DFT results

Compound & Symmetry & System & Method & γ$_{surf}$ [J/m^2] \\
\hline
Bi$_2$TiO$_5$ (bismuth titanium oxide) & Cmc2$_1$ & (310) face & r2SCAN+rVV10 & 0.81 \\
Pb$_4$SnTe$_5$ (lead tin telluride) & R$\bar{3}$m & (10$\bar{1}$7) face & r2SCAN+rVV10 & 0.38 \\
Ti$_2$S$_3$ (titanium sulfide) & C2/m & (131) face & r2SCAN & 0.49 \\
(0001)-oriented Au3 K2 Rb1 Sb2 surface & R$\bar{3}$m & - & r2SCAN+rVV10 & 0.33 \\